First-principles data

Formula	System	Method	Remark	Result
a-SiO2 with a surface OH coverage of 4.1 per nm²	reaction [C3H8Si]H* + RuO4 → [C3H8Si]ORuO2(OH)* at a full inhibitor layer of (dimethylamino)trimethylsilane (bound by SiMe3(NMe2) + H* → SiC3H9* + C2H7N; 2.8 per nm²), lateral cell area 1.45 nm², under 10 Pa of gas	transition-state theory on r²SCAN+rVV10	not checked against measurements; an unconfirmed saddle; one patch of a glass that a learned potential made; the product can fall back, so it assumes a further step that takes 1 s; the slab has a lower form; with estimated vibrations	log10(r_net / s⁻¹) per site at 150 °C, competing reactions neglected -9.1; log10(r_net / s⁻¹) per site at 250 °C, competing reactions neglected -7.3; log10(r_net / s⁻¹) per site at 350 °C, competing reactions neglected -6.6
gas-phase reaction Pt(dmae)2 → Pt(dmae) + dmae	dmae: 2-dimethylaminoethoxo	a collision-limit estimate on ωB97M(2)//PBE0-D3(BJ)	not checked against measurements; far from the other functionals	log10 of an upper bound on the high-pressure rate constant in s⁻¹ at 200 °C -37.5; log10 of an upper bound on the high-pressure rate constant in s⁻¹ at 300 °C -26.9; log10 of an upper bound on the high-pressure rate constant in s⁻¹ at 400 °C -19.5
rock salt AlN with B on 8.33% of the cation sites	stress-free, one quasi-random Al44B4N48 cell	HSE06 on r²SCAN+rVV10 geometries	this method missed its lab check	computed bandgap energy (counting any defect levels) 4.72 eV
m-hafnium(IV) oxide	Ti_Hf, charge -2, spin 1, about C1 symmetry, nucleus: Ti with 7 O at 2.14 to 2.34 Å, part of the defect and with the most spin	PBEsol on HSE06 geometries	not checked against measurements	nuclear quadrupole coupling constant C_Q of ⁴⁷Ti -19.6 MHz
w-AlN with 6.25% O on the anion sublattice and 2.08% compensating vacancies on the cation sublattice	film orientation: (0001), biaxial strain: 0%, cell: Al47N45O3	HSE06 on r²SCAN+rVV10 geometries	this method missed its lab check	computed bandgap energy (counting any defect levels) 4.64 eV
dissociation of adsorbed MoO(OH)Cl2 into adsorbed Mo(OH)Cl2 and O on Mo/N-terminated β-Mo2N(001)	-	r²SCAN+rVV10//rev-vdW-DF2	this method puts whole depositions too far uphill	reaction energy E_rxn, non-interacting separate adsorbates 1.09 eV
3C-carborundum	Cu_Si, neutral defect with 3 unpaired electrons, concentration 1 × 10²⁰ cm⁻³	HSE06 (partly with r²SCAN force constants) + T-matrix and Boltzmann transport	the same calculation in r2SCAN missed its lab check; leaves out scattering by the defect's spin or reorientation; may not be converged in the phonon mesh; from a small supercell, whose images affect the defect strongly	loss of lattice thermal conductivity (LTC) at 300 K 56 %; defect contribution to the thermal resistivity at 300 K 2.3 m K/kW
reaction W((CH3)3CN)2(N(CH3)2)2* + H* → W((CH3)3CN)2(N(CH3)2)* + HN(CH3)2* on W(110)	-	harmonic transition-state theory on r²SCAN+rVV10//rev-vdW-DF2	the same calculation in rev-vdW-DF2 missed its lab check on barriers	log10 k_fwd (s⁻¹ per site, unit coverages) at 200 °C -2.5; log10 k_fwd (s⁻¹ per site, unit coverages) at 300 °C 0.4; log10 k_fwd (s⁻¹ per site, unit coverages) at 400 °C 2.5; lg(k_rev/s⁻¹) at 300 °C, site-normalised, unit coverages -1.9
gaseous CaI	name: calcium monoiodide	ωB97X-D3(BJ)	-	Hirshfeld partial charge on calcium 0.38 e; Hirshfeld partial charge on iodine -0.38 e; Hirshfeld ρ_s(Ca) 0.96; Hirshfeld ρ_s(I) 0.04
[AlF5(H2O)]2- (solvent: water)	singlet state, octahedral geometry	ωB97M-V/SMD//B3LYP-D4 with 12 explicit outer waters	-	total charge on the outer waters from IAO population analysis -0.35 e
tetragonal (P42/nmc) Hf0.5Zr0.5O2 with Te on 12.5% of the cation sites	stress-free, one quasi-random Hf14Zr14Te4O64 cell	r²SCAN+rVV10	the tetragonal cell is distorted, and is tetragonal only on average	crystal density 8.012 g/cc
reaction 1/3 Rh(s) + CH3CH2I(g) → 1/3 RhI3(s) + 3/4 C(s) + 5/4 CH4(g)	-	RPBE//rev-vdW-DF2	not checked against measurements	E_elec(products) − E_elec(reactants) -0.80 eV; free energy change of the reaction at 200 °C, 1 bar of each gas -0.80 eV; free energy change of the reaction at 300 °C, 1 bar of each gas -0.79 eV; free energy change of the reaction at 400 °C, 1 bar of each gas -0.78 eV
bare Cu(111)	reaction HfCpCl3 → HfCl3* + C5H5* (HfCpCl3 = trichloro(cyclopentadienyl)hafnium) at a full inhibitor layer of acetylacetone (enol) (bound by Hacac → C5H7O2* + ½ H2; 2.7 per nm²), 1.48 nm² cell, gas at 10 Pa	transition-state theory on r²SCAN+rVV10	not checked against measurements; from a constrained structure, not a true saddle; includes a rearrangement of the surface; the inhibitors move aside, over an unknown barrier; with estimated vibrations	common logarithm of the rate coefficient for the reverse process (per second) at 250 °C -1.3
amorphous indium zinc oxide with an atomic In:Zn ratio of 1:1	O atom (neighbours Zn at 1.98 Å (which has 4 O), Zn at 2.02 Å (3 O), Zn at 2.02 Å (4 O), In at 2.17 Å (6 O); 2.92 Å from the defect) at an O vacancy (charge +1; the missing O was bonded to 1 In and 2 Zn; nearest metals Zn at 1.7 Å, Zn at 2.0 Å, In at 2.4 Å, In at 3.4 Å and Zn at 3.6 Å)	LAK on r²SCAN geometries	a learned potential made the glass; the structure isn't a minimum in HSE06; it may ionize in a larger cell; this form is never the stable one in HSE06	site-projected s spin magnetisation (PAW sphere) 0.003 electrons; l = 1 projected spin population in the atom's PAW augmentation sphere 0.032 electrons
amorphous In-Zn oxide (In:Zn = 5:1)	In atom (neighbours O at 2.02, 2.11, 2.20 and 2.22 Å; nearest metal Zn at 2.77 Å; 1.6 Å from the defect) with the most spin in its sphere at an O vacancy (charge +1; the missing O was bonded to 2 In and 1 Zn; nearest metals In at 1.6 Å, Zn at 2.1 Å, In at 2.5 Å, In at 2.6 Å and Zn at 2.7 Å)	r2SCAN	not checked against measurements; a learned potential made the glass; it may ionize in a larger cell; this method's Ga and In couplings were 30 to 70% too small in two measured radicals; the isotropic part lacks core polarization; this form is never the stable one in HSE06	a_iso(¹¹⁵In) 1751 MHz; smallest-magnitude eigenvalue of the In-115 hyperfine matrix 1693 MHz; ¹¹⁵In HFCC (intermediate-magnitude principal component) 1700 MHz; largest-magnitude principal value of the ¹¹⁵In hyperfine tensor 1861 MHz
cassiterite (tin(IV) oxide)	Li_Sn	DD-RSH-CAM	-	spectral width of the emission at T = 300 K (h⁺ capture, initial q = -2) 0.71 eV